Calculated properties

We ran B3LYP-D4/C-PCM on the second saddle point on the path by which water cleaves the Ge–O bond of the SiGe model compound GeH2(SiH3)-OH in aqueous solution (3 further explicit waters, in pure water, associative path; at this point: Ge-O breaks and 2 H transfers) and found that its Ge-O bond distance (bond to the leaving group) is 2.257 Å and its magnitude of the imaginary frequency ν‡ is 289 cm^-1.

When transition state 3 for the F⁻-mediated scission of the Ge–O bond in Ge(OH)–OGeOH (model cluster for GeO) in water (3 further explicit waters, etchant at 1 mol/L, associative path; at this point: 2 H transfers) is calculated with B3LYP-D4/C-PCM, the Ge-O bond distance (bond to the leaving group) is 2.013 Å and the magnitude of the imaginary frequency ν‡ is 742 cm^-1.

When the first intermediate in the aqueous cleavage of the Ge-O bond of Ge(OH)2F-OSiH3 (a cluster model of SiGe's oxide) by OH⁻ (3 further explicit waters, etchant at 1 mol/L, associative path; at this point: adduct) is calculated with B3LYP-D4/C-PCM, the Ge-O bond distance (bond to the leaving group) is 1.799 Å.

When the second intermediate in the aqueous cleavage of the Ge-O bond of Ge(OH)3-OH by H2O2 (keeping its O-O bond) (3 further explicit waters, etchant at 1 mol/L, associative path; at this point: adduct) is calculated with B3LYP-D4/C-PCM, the Ge-O bond distance (bond to the leaving group) is 1.795 Å.

When the third transition state in the aqueous cleavage of the Ge-O bond of Ge(OH)3-OGe(OH)3 (a cluster model of GeO2) by acid hydrolysis with H3O⁺ (6 further explicit waters, etchant at 1 mol/L, associative path; at this point: H transfer) is calculated with B3LYP-D4/C-PCM, the Ge-O bond distance (bond to the leaving group) is 2.024 Å and the magnitude of the imaginary frequency ν‡ is 604 cm^-1.

We ran B3LYP-D4/C-PCM on the second intermediate in the aqueous cleavage of the Ge-O bond of Ge(OH)3-OSiH3 (a cluster model of SiGe's oxide) by HF (4 further explicit waters, etchant at 1 mol/L, associative path; at this point: adduct) and found that its Ge-O bond distance (bond to the leaving group) is 2.008 Å, its internuclear separation R(Ge–F) of the new bond is 1.838 Å and its angle between the newly formed bond and the leaving-group bond is 177 °.

When the intermediate in the aqueous cleavage of the Ge-O bond of Ge(OH)3-OSiH3 (a cluster model of SiGe's oxide) by F⁻ (6 further explicit waters, etchant at 1 mol/L, associative path; at this point: adduct) is calculated with B3LYP-D4/C-PCM, the Ge-O bond distance (bond to the leaving group) is 1.888 Å, the internuclear separation R(Ge–F) of the new bond is 1.867 Å and the angle between the newly formed bond and the leaving-group bond is 177 °.

We ran B3LYP-D4/C-PCM on the first transition state in the aqueous cleavage of the Ge-O bond of Ge(GeH3)2(OH)-OGeH3 (a cluster model of germanium's native oxide) by H3PO4 (3 further explicit waters, etchant at 1 mol/L, associative path; at this point: Ge-O forms and H transfer) and found that its Ge-O bond distance (bond to the leaving group) is 1.840 Å, its magnitude of the imaginary frequency ν‡ is 571 cm^-1, its bond-forming Ge–O distance is 2.507 Å and its entering group–reaction centre–leaving group angle is 86 °.